Simulation summary

## La4As3Se (space group P2/c), neutral Se vacancy, 32-atom cell, from the pure elements
MACE-MPA-0 (machine-learned potential) results
energy of formation: 4.62 eV

## AgMo7 (space group P4/mmm), neutral molybdenum vacancy (V_Mo) (site 1 of 3), supercell size: 32 atoms
r²SCAN results
displacement d_max of the most displaced host atom: 0.200 Å

## bismuth orthoniobate (space group P-1), platinum-on-niobium substitution (Pt_Nb) (site 1 of 2), 1/4 substitution
BEEF-vdW results
remark: doubtful: it includes the strain energy of another functional's geometry
substitution energy: 9.05 eV

## Cd8Mg (space group I4/mmm)
r²SCAN results
density of states within about 0.4 eV of the Fermi energy: 0.343 states/eV per atom

## double perovskite strontium aluminum niobate, tantalum-on-niobium substitution (Ta_Nb), 1/4 substitution
PET-OMat-S+D3(BJ) (machine-learned potential) results
substitution energy: -1.28 eV

## PtNi5PdGe4 (space group P3m1), indium-on-germanium substitution (In_Ge) (8-fold site), 1/12 substitution
HSE results
density of states within about 0.4 eV of the Fermi energy: 0.335 states/eV per atom

## Ga5Co4Mn(110) slab (space group P4/mmm), 5.9 Å slab
MACE-MPA-0 (machine-learned potential) results
surface energy: 1.43 J/m2

## Ga2CuPd3(110) slab (space group P4/mmm), 4.4 Å slab
HSE results
calculated band gap: 0.00 eV

## CrW(110) slab (space group Pm-3m), 10.6 Å slab
GGA-PBEsol results
surface energy: 3.55 J/m2

## RhIrCo2Y2 (space group C2/m)
GGA-PBEsol results
remark: not the ground state
incompressibility: 154 GPa

## ZnRhRuTi(110) slab (space group P4mm), 6.5 Å slab
PET-MAD-S 1.6 (machine-learned potential) results
surface energy: 2.26 J/m2

## SrS2 (space group C2/c), (010) surface, 9.0 Å film
HSE results
average nearest-neighbour interatomic distance: 2.381 Å
film thickness measured between the outermost atomic centers: 7.757 Å
shortest interatomic distance d_min: 2.106 Å

## Zr2Zn2AgCu3Se8 (space group C2)
MN15 results
calculated band gap: 3.33 eV

## SnGa6AgCa2 (space group P-4m2)
r²SCAN-L results
density of states within about 0.4 eV of the Fermi energy: 0.240 states/eV per atom

## PdIr2Fe (space group R-3m)
SevenNet-l3i5 (machine-learned potential) results
remark: without LO-TO splitting
ω_max(Γ): 189 cm-1

## ZnScLa2(110) slab (space group P4mm), 10.0 Å slab
N12-SX results
remark: doubtful: it includes the strain energy of another functional's geometry
surface energy: 0.95 J/m2